compound  symmetry  system  theory  remark  result
PbSn5S6  #12  -  mBJ  doubtful: the gap is so narrow that the bands may be crossed or inverted  calculated lowest direct band-gap energy E_dir 0.066 eV
CoNi3Pt2  #156  -  DFT (LDA)  -  calculated band gap 0.00 eV
Ba2AgAu  P3m1  -  rSCAN  -  atomic volume 44.4 Å^3/atom
monoclinic Cu2GeS3  #9  +1% biaxial strain in the (010) plane  DFT-PBEsol  -  atomic volume 18.1 Å^3/atom
LiCaBN2  #119  -  DFT (LDA)  -  effective mass of electrons 0.54 m0
A15 Mo3Al  -  -  DFT-PBEsol  -  ΔE_f -0.25 eV/atom
SrIn2  I41/amd  -  vdW-DF-C09  -  atomic volume 31.5 Å^3/atom
Mo4Al  #87  -  DFT-HSE06  -  calculated band gap 0.00 eV